Calculated properties

Task: estimate the r2SCAN+rVV10 result for PbCu2O3 (Cmmm).
Answer: calculated band gap 0.0 eV